{"formula": "La4SiSeS2", "sg": "P2/m", "case": "cell parameters taken from Y4SiSeS2", "xc": "MS-PBEl", "electronic DOS in a window of about ±0.2 eV centered on the Fermi energy [states/eV per atom]": 0.357}
{"formula": "InTi5", "sg": "P-62m", "case": "+0.5% (0001) biaxial strain", "xc": "DFT-HSE06", "electronic DOS in a window of about ±0.2 eV centered on the Fermi energy [states/eV per atom]": 0.562, "E_strained − E_unstrained [meV atom⁻¹]": 0.712, "average in-plane stress (tensile positive) [GPa]": 1.295}
{"formula": "ScCu4Zn", "sg": "F-43m", "xc": "DFT (LDA)", "electronic DOS in a window of about ±0.2 eV centered on the Fermi energy [states/eV per atom]": 0.508}
{"formula": "Ni2W", "sg": "Immm", "xc": "r2SCAN+rVV10", "electronic DOS in a window of about ±0.2 eV centered on the Fermi energy [states/eV per atom]": 0.557, "mean Fermi velocity ⟨v_F⟩ [10⁵ m/s]": 4.426}
{"formula": "MoW", "sg": "Cmmm", "case": "cell parameters taken from TaMo", "xc": "DFT-PBEsol", "electronic DOS in a window of about ±0.2 eV centered on the Fermi energy [states/eV per atom]": 0.553, "mean Fermi velocity ⟨v_F⟩ [10⁵ m/s]": 7.350}
{"formula": "MgPt2Sc3", "sg": "P4/mmm", "xc": "LDA+SOC", "electronic DOS in a window of about ±0.2 eV centered on the Fermi energy [states/eV per atom]": 0.750}
{"formula": "Ta2Hf2CN3", "sg": "P4mm", "xc": "BLYP", "electronic DOS in a window of about ±0.2 eV centered on the Fermi energy [states/eV per atom]": 0.348}
{"formula": "AlSr3O", "sg": "Pm-3m", "xc": "HSEsol", "electronic DOS in a window of about ±0.2 eV centered on the Fermi energy [states/eV per atom]": 0.445}